Calculated properties

When a C atom (in C4H10Al; bonded to 2 H, C and Al; one of 2 alike) of reacted AlEt3 (split into C4H10AlF (with F from the slab, on F) and C2H5 (on Si)) on dimerized Si(100) (2×1) with a monolayer of F, one on each dimer atom (adsorbed at a surface density of 0.85 × 10¹⁴ per cm²) is calculated with r2SCAN on r2SCAN+rVV10 geometries (remark: other products may be lower), the net Bader charge of the carbon atom in the ground state is -0.67 e, the atoms-in-molecules (AIM) charge on C with the core vacancy present and its charge counted is -1.33 e, the gain in QTAIM electron population of the adsorbate due to the core hole (exaggerates the charge transfer) is 0.10 and the spread of the C 1s initial-state shifts across like atoms (highest minus lowest) is 0.09 eV.